Calculated properties

the reaction Rh(MeCp)(chd)* → Rh(chd)* + (MeCp)* on Rh(211), chd: 1,3-cyclohexadiene | r2SCAN+rVV10//rev-vdW-DF2 (remark: the same calculation in rev-vdW-DF2 missed its lab check; no saddle, as the path falls straight to the products; the slab's lower magnetic state isn't used) | barrier along the proposed path, relative to the adsorbed reactant: 0.13 eV | highest energy on the proposed pathway, relative to the vapor-phase reactant: -3.57 eV
reaction Ru(C2H5)(Cp)* → Ru(Cp)* + C2H5* on Ru(0001) | r2SCAN+rVV10//rev-vdW-DF2 (remark: the same calculation in rev-vdW-DF2 missed its lab check; no saddle, as the path falls straight to the products) | barrier along the proposed path, relative to the adsorbed reactant: 0.19 eV
the reaction Al(N(CH3)2)(CH3)2* → Al(N(CH3)2)(CH3)* + CH3* on Mo(110) | optB88-vdW//rev-vdW-DF2 (remark: the same calculation in rev-vdW-DF2 missed its lab check; no saddle, as the path falls straight to the products; the top lies below the separated reactants or products) | barrier along the proposed path, relative to the adsorbed reactant: -0.05 eV | highest energy on the proposed pathway, relative to the vapor-phase reactant: -2.47 eV
the reaction MoO2* → MoO* + O* on Si-terminated tetragonal MoSi2(112) precovered with 16.9 Si per nm², 1.24 nm² cell | rev-vdW-DF2 (remark: this method missed its lab check on clean surfaces' barriers; the surface itself rearranges; the layer rearranges into a lower form than its reference; the layer has a lower arrangement that the search missed; the barrier may be far too high, as the path may not begin at the reactant's lowest pose; counts from the reactant's rearranged layer; no saddle was found on the path) | barrier along the proposed path, relative to the adsorbed reactant: 1.30 eV | height of the proposed path's energy maximum above the individually adsorbed products: 1.34 eV
Al(CH3)2BrCl* ⟶ Al(CH3)2Br* + Cl* at the Al-terminated (110) facet of γ-phase TiAl | r2SCAN+rVV10//rev-vdW-DF2 (remark: the same calculation in rev-vdW-DF2 missed its lab check; no saddle, as the path falls straight to the products; the slab's lower magnetic state isn't used) | barrier along the proposed path, relative to the adsorbed reactant: 0.60 eV
AlCl2F* → AlCl2* + F* on Al/Co-terminated CoAl(110) | r2SCAN+rVV10//rev-vdW-DF2 (remark: the same calculation in rev-vdW-DF2 missed its lab check; no saddle was found on the path; the slab's lower magnetic state isn't used; the top lies below the separated reactants or products) | barrier along the proposed path, relative to the adsorbed reactant: 0.50 eV | highest energy on the proposed pathway, relative to the vapor-phase reactant: -1.78 eV